Within r2SCAN meta-GGA, the (010) face of orthorhombic Sr6La2Al4O15 in #36 is found to have an ionization potential of 2.77 eV.